Computed values

Crystal & Symmetry & Functional & Remark & net spin moment [μB per atom] \\
\hline
orthorhombic Ba2DyCu2CoO7 & Pmmm, no. 47 & DFT (r2SCAN) & 4f moments left out & 0.00 \\
KFeMo2O8 & P-3m1 & r²SCAN+U & - & 0.00 \\
IrZn & Pm$\bar{3}$m & DFT (r2SCAN) & - & 0.00 \\
Na$_{2}$CuP & Cmcm & r²SCAN+rVV10 & - & 0.00 \\
InV$_{3}$O$_{9}$ & C2/c & r²SCAN+rVV10 & - & 0.00 \\
InGaS$_{3}$ & Cmc2$_{1}$ & DFT (r2SCAN) & - & 0.00 \\
As2TeSe2 & C2/m & r²SCAN+rVV10 & - & 0.00 \\
MgAu$_{5}$ & P$\bar{6}$2m & DFT (r2SCAN) & - & 0.00 \\
Y15WO18(O2)7 & Cm & DFT (r2SCAN) & the magnetic order is undecided & 0.02 \\
Ac5SiSe4 & I4/m & r²SCAN+rVV10 & - & 0.00 \\
ordered CaSe$_{0.5}$S$_{0.5}$ & P$\bar{4}$m2 & r²SCAN+rVV10 & - & 0.00 \\
NaCuHf$_{2}$Se$_{5}$ & Cmcm & r²SCAN+rVV10 & - & 0.00 \\